DFT results

VMgAsO2F8 (#8) by optB88-vdW (remark: doubtful: it includes the strain energy of another functional's geometry) → E_f -2.59 eV per atom
Mg2Cu3Si (R-3m) by PBEsol (remark: without LO-TO splitting) → ω_max(Γ) 385 cm-1
InGeSb (#8) by LDA → E_f 0.20 eV per atom
Pb4ZnSSe4 (#44) by PBEsol → E_f -0.47 eV per atom
Ni2AlMo3 (#156) by r2SCAN → volume per atom 13.9 A^3/atom
CdYCsCl6 (#149) by PBE0-1/3 → K_0 14 GPa
CdZn4STe4 (I-4), on the lattice of MgZn4STe4 by PBEsol → calculated minimum direct band gap 1.137 eV
Tl3Sr2BaS3Cl3 (#8) by HSE06 → calculated minimum direct band gap 3.448 eV
Cu4S3O (I-42m), at 2.5 GPa by r2SCAN → volume change -2.683 %
ordered Sn0.5Ge0.5O2 (#109) by r2SCAN → calculated minimum direct band gap 1.921 eV
CaLi2Na2P2 (#166), uniaxial [1-100] strain of -2.4%, laterally clamped by RS-DDH → calculated minimum direct band gap 2.172 eV
InCaO6I (#149) by B3LYP → volume per atom 14.0 A^3/atom